- hydroxylated α-Al₂O₃(0001), with 15.3 bridging OH per nm², reaction OH* + H2O2 → OOH* + H2O (surface group's replacement), 1.37 nm² supercell: r2SCAN+rVV10 (remark: not checked against measurements; a lower path may exist; the path ends above the lowest product, and the step's own rise may be far lower; the product isn't quite the equation's) overall barrier Eb (biggest climb from any state to a downstream state, up to and including desorption) 3.16 eV
- fluorinated monoclinic ZrO2(-111), with 18.0 F per nm², reaction Zr(Me2amd)* + F* + H(Me2amd)(g) → Zr(Me2amd)2* + HF(g) (Me2amd = N,N'-dimethylacetamidinate) at a top Zr atom (originally bonded to 6 F; already out on the surface, 6.4 Å from its lattice site), in a rebuilt form of the surface, 1.33 nm² cell: rev-vdW-DF2//r2SCAN+rVV10 (remark: not checked against measurements; includes a rearrangement of the surface; the last uptake includes an O atom's return to its site; the surface has many rebuilt forms, and lower ones may exist; the surface is metastable, as it has a lower form) reaction energy of the ligand's uptake -0.32 eV
- OH on Rh(211) with 1.7 hfac nm⁻² preadsorbed, 1.78 nm² cell, hfac: hexafluoroacetylacetonate: rev-vdW-DF2 (remark: the layer has a lower arrangement that the search missed; the search may have missed a lower arrangement of the layer) q_Bader(ads) -0.40 e, adsorption-induced work function change -0.03 eV, upper end of the adsorbate's harmonic vibrational spectrum 3576 cm-1
- gas-phase ion-pair formation e⁻ + MgCp(NEt2) → MgCp⁻ + NEt2⁺ (rearranged) + e⁻: PBE0-D3(BJ)//ωB97X-D3(BJ) (remark: not checked against measurements) thermochemical reaction threshold ΔE(0 K) 7.10 eV
- interstitial Ga near the a-HfO₂/a-In₃GaZn₂O₈ interface, 2.6 Å into the amorphous In3GaZn2O8 from interface 2, bonded to 4 O at charge +3: HSE06 (remark: one site in one model) total spin magnetization in charge state +3 0.00 μ_B, shortest interatomic distance from the Ga atom to a bonded neighbour, O, charge state +3 1.843 Å, net atomic charge on the Ga atom from IAO population analysis, charge state +3 0.99 e
- third transition state in the aqueous cleavage of the Si-O bond of Si(CH3)(OH)2-OSiH3 (a cluster model of a low-k organosilicate) by HF, 2 further explicit waters, etchant at 1 mol/L, associative path; at this point: Si-O breaks: ωB97M-V/SMD//B3LYP-D4 Si-O Wiberg bond order (bond to the leaving group) 0.20, IAO charge on the central Si atom 1.86 e, net atomic charge of the leaving O from IAO population analysis -0.87 e
- 4H-CSi, Si-site Au, 4H polytype, charge -2, spin 1/2, on the hexagonal site of Si, about Cs symmetry, nucleus: C with 3 Si at 1.81 to 1.84 Å and 1 Au at 2.14 Å, 2.14 Å from the atom with the most spin, mean of 2 alike: r2SCAN on HSE06 geometries local spin population from Voronoi analysis 0.230 electrons
- gaseous Rh(C2H5)3: ωB97X-D3(BJ) dipole moment μ 0.97 D
- Si₄O₅N₂ on (001) silicon, N atom (bonded to 1 H at 1.03 Å and 3 Si at 1.79 to 1.90 Å; bonded to the added H; 0.5 Å into the amorphous Si4O5N2 from the interface) at a regular Si-Si bond with added 2 H (charge +2; 0.6 Å into the Si from the interface) in a stack: HSE06 ΔSCF (remark: atoms' shifts narrowly missed their lab check; one small model of the interface) N 1s core-level shift relative to the same atom in the defect-free structure 2.95 eV
- dissociation of adsorbed Si₂H₆ into 2 SiH₃* on Si-terminated NiSi₂(111) precovered with 5.2 CH₂CHCH₂ nm⁻², surface cell area 1.15 nm²: harmonic transition-state theory on RPBE//rev-vdW-DF2 (remark: the layer has a lower arrangement that the search missed; the surface itself rearranges; counts from the reactant's rearranged layer; the search may have missed a lower arrangement of the layer; no saddle, and the path may rise further) log10 of the reactive sticking probability at 300 °C, assuming no blocking by the layer -28.6
- α-quartz SiO₂(0001) slab with a geminal hydroxyl coverage of 9.7 OH/nm², ordered monolayer of the aminosilane C15H36N2Si (O-H* + R-SiMe2(NMe2) → O-SiMe2R* + HNMe2, R = 11-aminoundecyl), coverage 3.25 molecules nm⁻², 2 per surface cell: optB88-vdW on rev-vdW-DF2 geometries (remark: not checked against measurements) energy of reaction per attached molecule starting from the unfunctionalised substrate and the gas (negative if downhill) -1.46 eV
- reaction AlH2(dmap)* → AlH(dmap)* + H* on Al-terminated Ni2Al3(10-11), dmap: 1-dimethylamino-2-propoxide: r2SCAN+rVV10//rev-vdW-DF2 (remark: this method puts whole depositions too far uphill) energy change of the surface reaction, each species adsorbed on its own 0.25 eV
- rhombohedral Bi₂Se₃ (R3̄m), Bi-site Nb: r2SCAN+rVV10 (remark: the spin is unsure) unpaired-electron count n_unp at a net charge of +2 0.0, unpaired-electron count n_unp at a net charge of +1 1, Nb site-projected magnetic moment inside the PAW augmentation sphere, defect charge +1 0.75 μ_B
- S in place of one Ti atom 4.5 Å below the Ti(0001) surface: RPBE on rescaled rev-vdW-DF2 geometries (remark: the same calculation in rev-vdW-DF2 missed its lab check on pure metals; magnetic, but relaxed without spin) substitution energy of S for Ti (S referenced to gas-phase H₂S minus H₂, Ti to solid Ti) -0.60 eV
- non-crystalline In–Ga–Zn oxide with [In]:[Ga]:[Zn] = 3:2:1, Zn atom (bonded to 4 O; 2.57 Å from the defect) at an O vacancy (charge +2; the missing O was bonded to 1 In, 1 Ga and 1 Zn; nearest metals Ga at 2.2 Å, In at 2.5 Å, Zn at 2.6 Å, In at 3.1 Å and Ga at 3.5 Å): HSE06 on r2SCAN geometries (remark: such values missed their lab check; a learned potential made the glass; the sign means little, as η is near 1) ⁶⁷Zn NMR quadrupolar coupling parameter C_Q -24.7 MHz
- hydroxylated anatase TiO₂(001) slab with 4.7 terminally bound OH per nm² of surface, C atom (bonded to 3 H and Al; one of 3 alike) of intact adsorbed AlMe3, areal coverage of 0.78 per square nanometer: HSE06 ΔSCF on r2SCAN+rVV10 geometries (remark: its lab check passed, but had no case like this; the real surface's full reconstruction is left out; at best metastable, as a reacted form is lower) C 1s core-level binding energy (CLBE, from the surface's pre-adsorption vacuum level, aligned to one measured peak) 288.09 eV
- TaN (Fm-3m), free-standing 1.76 nm thick (100) film, 8 atomic layers, 300 K, current along [011]: RPBE on rescaled r2SCAN geometries (remark: not checked against measurements) ballistic Landauer conductance per width 27.0 G₀/nm, ballistic electrical conductance divided by cross-section area 1.18 ×10¹⁵ S/m², area-normalized ballistic conductance relative to bulk 0.730, σ/σ_bulk in the constant relaxation time approximation with τ = τ_bulk 0.577
- molybdenum vacancy on the (103)-oriented surface of C11b-structured MoSi₂ terminated by both Mo and Si atoms, ideal bulk-truncated surface: r2SCAN + transition-state theory with r2SCAN vibrations (remark: this method missed its lab check on pure metals' adatoms; may include the magnetism of the slab's underside; uses lower magnetic states in which it wasn't relaxed; this ideal face wouldn't be stable in equilibrium) log10 of the single-defect diffusivity in the [010] direction in cm² s⁻¹ at 300 °C -22.8
- cubic AlAs (F4̄3m), fully relaxed (001)[100] shear deformation: r²SCAN length of the most stretched Al–As bond at 0% shear strain 2.457 Å, length of the most stretched Al–As bond at 1.4% shear strain 2.463 Å, length of the most stretched Al–As bond at 3.5% shear strain 2.470 Å, length of the most stretched Al–As bond at 7% shear strain 2.485 Å, length of the most stretched Al–As bond at 10.5% shear strain 2.501 Å, length of the most stretched Al–As bond at 14% shear strain 2.518 Å
- diamond cubic Si (Fd-3m), Sb on Si's site next to interstitial F, net spin 0 μB at charge +2 and 1 μB at charge +1: r²SCAN (remark: one charge is never the lowest (negative U); the pair isn't bound at some charges; such values missed their lab check) relaxation energy in charge state +2, from the equilibrium geometry of charge state +1 0.11 eV, SHR in charge state +2, from the geometry of charge state +1 4.7, effective harmonic phonon energy of the q = +2 potential energy curve in the +2/+1 configuration coordinate diagram 24 meV, effective harmonic phonon energy of the q = +1 potential energy curve in the +2/+1 configuration coordinate diagram 13 meV, emission bandwidth at 0 K for hole capture by a center of charge +1 0.14 eV
- initially clean GaN(101̄0) after adsorption of 6.1 F atoms per nm², 0.99 nm² surface cell: r2SCAN+rVV10 (remark: a rebuilt layer, which a real surface needn't reach) number of back bonds broken in the simulation cell 8
- the reaction Ti(N(CH3)2)4* → Ti(CH3NCH2)(N(CH3)2)3* + H* on Si/Ti-terminated Ti5Si3(0001): RPBE//rev-vdW-DF2 (remark: this method puts whole depositions too far uphill; the program warned about an electronic state) energy change of the surface reaction, each species adsorbed on its own -0.88 eV
- gaseous AsCl3, name: arsenic trichloride: binary-encounter-Bethe (BEB) theory on G0W0 levels//ωB97X-D3(BJ) (remark: not checked against measurements) electron-impact total ionization cross section (TICS) at 100 eV 13.1 Å², electron-impact total ionization cross section (TICS) at 200 eV 9.95 Å², electron-impact total ionization cross section (TICS) at 500 eV 5.62 Å², electron-impact total ionization cross section (TICS) at 1000 eV 3.35 Å²
- rhombohedral AlLaO₃, O-site N next to La-site Ca, global-minimum configuration found for each charge state: HSE06 (remark: rough, as the host's stress is far from linear; depends on the cell's size; not checked against measurements) lowest principal value of the defect elastic dipole, q = +4, Fermi energy at the valence-band maximum (expansion positive) -1.0 eV, middle of the three eigenvalues of the elastic dipole P, charge state q = +4, Fermi level pinned at the VBM, P > 0 for expansion 20.8 eV, largest principal elastic dipole component, q = +4, Fermi level referenced to and set at the VBM (positive sign for lattice dilation) 30.4 eV
- monoclinic P21/c Hf₀.₅Zr₀.₅O₂ co-doped with Y (6.25%) and W (3.12%) on the cation sublattice, 0 GPa, Zr₁₅Hf₁₄Y₂WO₆₄ quasirandom supercell, single configuration: r²SCAN (remark: not checked against measurements) shortest lattice parameter of the pseudocubic cell 5.148 Å, median of the three pseudocubic lattice parameters 5.213 Å, longest edge of the pseudocubic cell 5.326 Å
- amorphous HfO2 with 6.7 OH per nm², after adsorbing 1.7 HCl per nm², reaction HCl(g) → HCl(surface, split or whole), 1.20 nm² cell: (RPA+rSE)@PBEsol//r2SCAN+rVV10 (remark: not checked against measurements; a rebuilt layer, which a real surface needn't reach; one patch of a glass that a learned potential made; rSE may overbind here) mean energy change of the reaction on going from zero to this coverage -1.49 eV
- monoclinic O₂Zr, Zr-site Mg next to Zr-site Ge, charge -1, spin 1/2, about C1 symmetry, nucleus: Mg with 6 O at 2.07 to 2.32 Å, part of the defect, 2.91 Å from the atom with the most spin: PBEsol on HSE06 geometries (remark: this charge is never the stable one) ²⁵Mg quadrupolar coupling constant CQ 7.76 MHz, local spin population from Voronoi analysis 0.003 electrons
- homogeneous gas-phase step Cu(Me-amd) + CH₃ ⟶ Cu(CH₃NC(CH₃)NCH₂) + CH₄, with Me-amd = N,N'-dimethylacetamidinate, Me-amd: N,N'-dimethylacetamidinate: ωB97M-V//ωB97X-D3(BJ) (remark: this method missed its lab check on activation energies) activation enthalpy at 298 K relative to the separated reactants on the doublet surface -24.6 kJ mol⁻¹
- InP (F-43m) with Cl on 3.12% of the P sites (6.1×10²⁰ cm⁻³), periodic array of neutral dopants, at the undoped r2SCAN+rVV10 lattice, site symmetry m, no spin-orbit coupling: HSE06 on r2SCAN geometries (remark: not checked against measurements; the host is distorted throughout the cell) theoretical mean energy of the in-gap dopant band (VBM = 0) 0.25 eV, theoretical lower edge of the in-gap impurity band relative to the VBM 0.17 eV, theoretical upper edge of the dopant-induced band in the gap with respect to the valence-band maximum 0.26 eV, proportion of in-gap impurity band states occupied by electrons 100 %, dopant (Cl) contribution to the in-gap defect band 9 %, weight on the first coordination shell of Cl of the impurity band (IB) within the bandgap 34 %
- fluorine segregated at the Cu(001)∥TiN(001) coincidence interface, area per solute 0.83 nm², supercell with 13:9 surface cells, rotation angle 33.7°, in-plane strains in TiN of 1.5% and 1.5%: r²SCAN (remark: not checked against measurements; an idealized interface, with no sites tried inside the TiN) ΔE_seg^s, bulk Cu substitutional site → Cu fracture surface (negative if segregation is favored) -3.20 eV
- cubic RuTi (Pm3̄m), Fe diffusion by exchange with a vacancy, occupying the Ru lattice site, associated with a missing Ru atom: PBEsol on r2SCAN geometries (remark: not checked against measurements) vacancy–solute binding energy, positive for attraction 0.07 eV
- outward diffusion of H at the ferromagnetic Ni(111) surface, the most weakly bound atom of an adsorbed layer of 14.7 H atoms/nm² (7 per cell), with the others left on the surface, from its most stable site 2.15 to 4.3 Å deep to that up to 2.15 Å deep, no tunneling: BEEF-vdW + harmonic transition-state theory on rescaled rev-vdW-DF2 geometries and vibrations (remark: not checked against measurements) log₁₀ rate constant (s⁻¹) at 200 °C 7.8, log₁₀ rate constant (s⁻¹) at 300 °C 8.7, log₁₀ rate constant (s⁻¹) at 400 °C 9.4